{"compound": "H-covered Si(001)-2×1, strained by +1.5% in its plane", "system": "reaction H* + H* → H2(g) (recombinative desorption) with one atom from each of two neighbouring top atoms that aren't dimerised (SiH-H and SiH-H), 2.44 nm² cell", "method": "rev-vdW-DF2//r2SCAN+rVV10", "remark": "r2SCAN+rVV10 missed its lab check on barriers; a lower path may exist", "activation energy Ea [eV]": 2.64, "ΔE‡_rev (adsorbed products) [eV]": 2.47}
{"compound": "a-Al₂O₃ with an OH site density of 7.2 sites/nm²", "system": "reaction triazole* → triazole at a full inhibitor layer of 1,2,4-triazole (bound by triazole + OH* → C2H2N3* + H2O; 2.7 per nm²), 1.11 nm² of surface per supercell", "method": "r2SCAN+rVV10", "remark": "this method missed its lab check on layers' densities and losses; one patch of a glass that a learned potential made; the saddle may be that of another motion; the slab has a lower form", "reaction barrier [eV]": 0.80}
{"compound": "hydroxylated α-cristobalite SiO₂(101) with 4.9 single silanols per nm²", "system": "reaction O-SiH2I* + H2O + H2O → O-SiH2(OH)* + HI + H2O (co-reactant's ligand exchange; following O-H* + SiH2I2 → O-SiH2I* + HI; the grafted Si is bonded to one O of the surface), slab model with a 1.63 nm² lateral cell", "method": "ωB97M-V//r2SCAN+rVV10 with a CCSD(T) cluster correction", "remark": "r2SCAN+rVV10 missed its lab check on barriers; a higher saddle may lie on the way", "activation energy from an intermediate [eV]": 0.50, "transition-state energy relative to the separated reactants [eV]": -0.41, "backward barrier from an intermediate [eV]": 0.82, "overall kinetic barrier for reaction and desorption (largest cumulative climb between any state and a later one) [eV]": 1.11}
{"compound": "β-Si3N4(0001) with 6.0 OH and 6.0 NH per nm²", "system": "reaction N-H* + Hf(NMe2)4 → N-Hf(NMe2)3* + HNMe2 (Hf(NMe2)4 = tetrakis(dimethylamido)hafnium), 1.50 nm² cell", "method": "r2SCAN+rVV10", "remark": "this method missed its lab check on barriers; from a constrained structure, not a true saddle; the slab has a lower form", "barrier height measured from the adsorbed state [eV]": 0.69, "transition-state energy relative to the separated reactants [eV]": -0.35}
{"compound": "bare AlN(0001) with a (2×2) Al adatom reconstruction", "system": "reaction H2O(g) → OH* + H* (dissociative adsorption; OH goes to the Al rest atom and H to the Al adatom) at an adatom and the nearest rest atom (bare Al and bare Al), simulation box cross-sectional area: 1.00 nm2", "method": "HSE06-D3(BJ)//r2SCAN+rVV10", "remark": "r2SCAN+rVV10 missed its lab check on barriers", "intrinsic activation energy (adsorbed state to transition state) [eV]": 0.42, "transition-state energy relative to the separated reactants [eV]": -1.41, "reverse barrier [eV]": 1.25}
{"compound": "clean germanium (001) surface with a 2×1 reconstruction", "system": "reaction Si (second layer) + Ge (top layer) → Si (top layer) + Ge (second layer) (direct exchange between the top two layers; the two bonded atoms swap places directly, with no adatom or vacancy to help), slab model with a 2.56 nm² lateral cell", "method": "RPBE//r2SCAN+rVV10", "remark": "not checked against measurements", "activation energy Ea [eV]": 1.42, "reverse barrier [eV]": 1.07}
{"compound": "wurtzite CoO(0001) with 5.7 bridging OH per nm² (a model of cobalt's native oxide)", "system": "reaction C5H7O2* + H2O → Hacac + OH* at a full inhibitor layer of acetylacetone (enol) (bound by Hacac + OH* → C5H7O2* + H2O; 2.8 per nm²), 1.40 nm² cell", "method": "r2SCAN+rVV10", "remark": "this method missed its lab check on layers' densities and losses; a higher saddle may lie on the way; a lower path may exist; includes a rearrangement of the surface; the saddle may be that of another motion", "barrier height measured from the adsorbed state [eV]": 1.60}
{"compound": "amorphous HfAl₂O₅ network", "system": "reaction Al-O + NH3 → Al-NH2 + H-O of one molecule with one Al-O bond, a single typical 1.82 Å bond between the attacked Al (bound to 5 O) and the leaving O (bound to 3 Al, angles to the bond 98° and 132°)", "method": "PBE0-D3(BJ) on r2SCAN+rVV10 geometries", "remark": "barely checked against measurements; a learned potential made the glass; other bonds change too; probably about 0.2 eV too low, to judge by coupled cluster on molecules; the search is unsure in glasses with a metal; includes the molecule's move from another atom, where it may react more easily; the attacked bond doesn't fully break", "activation energy Ea from the lowest-energy pre-reaction state at the bond [eV]": 1.57}
{"compound": "bare Cu(111)", "system": "reaction AlMe2(OiPr) → AlMe(OiPr)* + Me* (AlMe2(OiPr) = isopropoxodimethylaluminium), 0.88 nm² cell", "method": "rev-vdW-DF2//r2SCAN+rVV10", "remark": "r2SCAN+rVV10 missed its lab check on barriers", "barrier height measured from the adsorbed state [eV]": 0.40, "transition-state energy relative to the separated reactants [eV]": -0.74}
{"compound": "Ge(100)-(2×1), with one OH and one H on each dimer, and every OH on the same side of the row", "system": "reaction O-H* + SiH3(NiPr2) → O-SiH3* + HNiPr2 (first ligand exchange), 1.28 nm² cell", "method": "rev-vdW-DF2//r2SCAN+rVV10", "remark": "r2SCAN+rVV10 missed its lab check on barriers; a higher saddle may lie on the way", "ΔE‡ (from the adsorbed state) [eV]": 0.43, "transition-state energy relative to the separated reactants [eV]": -0.26}
{"compound": "a-HfO₂ with an OH site density of 6.7 sites/nm²", "system": "reaction OH* + pyrrole → NC4H4* + H2O, 1.19 nm² of surface per supercell", "method": "optB88-vdW//r2SCAN+rVV10", "remark": "r2SCAN+rVV10 missed its lab check on barriers; an approximate top, which may be no true saddle; one patch of a glass that a learned potential made", "barrier height measured from the adsorbed state [eV]": 0.59, "transition-state energy relative to the separated reactants [eV]": -0.30}
{"compound": "bare W(110) slab", "system": "reaction Hf(NMe2)4 → C8H23HfN4* + H* (by C-H scission; Hf(NMe2)4 = tetrakis(dimethylamido)hafnium) at a full inhibitor layer of ethanol (bound by EtOH → C2H5O* + ½ H2; 6.7 per nm²), less one molecule per cell,, 1.48 nm² of surface per supercell", "method": "rev-vdW-DF2//r2SCAN+rVV10", "remark": "not checked against measurements; its electronic state is in doubt; the reference layer relaxed to a lower form", "barrier height measured from the adsorbed state [eV]": 1.46}